Calculated properties

With DFT (PBEsol), we obtain for Mg3Pd6Ag2Au [C2/m] (+1.6% biaxial strain in the (001) plane) (remark: without LO-TO splitting) a maximum zone-center phonon frequency (no LO-TO splitting) of 256 cm-1.

Calculations on GeMg2Se6Si [R3] with DFT (r2SCAN) (remark: without LO-TO splitting) yield a maximum zone-center phonon frequency (no LO-TO splitting) of 336 cm-1.

With DFT (PBEsol), we obtain for CaPt3Y2 [P4/mmm] (remark: without LO-TO splitting) a maximum zone-center phonon frequency (no LO-TO splitting) of 215 cm-1.

Calculations on HfZr4 [Immm] (under biaxial strain of -1% in the (010) plane) with PET-MAD-S 1.6 (machine-learned potential) (remark: without LO-TO splitting) yield a maximum zone-center phonon frequency (no LO-TO splitting) of 181 cm-1.

With DFT (PBEsol), we obtain for Rb4SSe [P4/mmm] (under biaxial strain of -0.5% in the (001) plane) (remark: without LO-TO splitting) a maximum zone-center phonon frequency (no LO-TO splitting) of 159 cm-1.

With DFT (PBEsol), we obtain for CaHf2O7Zr [C2] (+2% biaxial (001) strain at constant perpendicular cell length) (remark: without LO-TO splitting) a maximum zone-center phonon frequency (no LO-TO splitting) of 803 cm-1.

With DFT (PBEsol), we obtain for BaCa3Ge8 [R32] (remark: without LO-TO splitting) a maximum zone-center phonon frequency (no LO-TO splitting) of 250 cm-1.

Calculations on LiO2 [P2_1/c] with DFT (PBEsol) (remark: without LO-TO splitting) yield a maximum zone-center phonon frequency (no LO-TO splitting) of 1224 cm-1.

With r2SCAN+D4, we obtain for BrClI2K2Mg [Immm] (remark: without LO-TO splitting) a maximum zone-center phonon frequency (no LO-TO splitting) of 283 cm-1.

With DFT (r2SCAN), we obtain for Co6LuScTi4 [I4/mmm] (under 7.5 GPa) (remark: without LO-TO splitting) a maximum zone-center phonon frequency (no LO-TO splitting) of 338 cm-1.

With HSEsol, we obtain for Cu2HgPbS4 [I-42m] (remark: without LO-TO splitting) a maximum zone-center phonon frequency (no LO-TO splitting) of 329 cm-1.

Calculations on full-Heusler Fe2MnSi (under biaxial strain of -1.6% in the (110) plane) with DFT (PBEsol) (remark: without LO-TO splitting) yield a maximum zone-center phonon frequency (no LO-TO splitting) of 387 cm-1.

Calculations on TiAl3-type Ni3Ta (under biaxial strain of -2.4% in the (100) plane) with DFT (r2SCAN) (remark: without LO-TO splitting) yield a maximum zone-center phonon frequency (no LO-TO splitting) of 263 cm-1.

Calculations on AgCsMgS2 [Cmme] (under biaxial strain of +3% in the (010) plane) with hybrid DFT (HSE06) (remark: without LO-TO splitting) yield a maximum zone-center phonon frequency (no LO-TO splitting) of 366 cm-1.

With DFT (r2SCAN), we obtain for Sc2Te3 [P2_1/m] (remark: without LO-TO splitting) a maximum zone-center phonon frequency (no LO-TO splitting) of 267 cm-1.

With rVV10, we obtain for Ga3Ge3S2Sb3Se [P31m] (+2% [11-20] uniaxial strain, lateral dimensions fixed) (remark: without LO-TO splitting) a maximum zone-center phonon frequency (no LO-TO splitting) of 262 cm-1.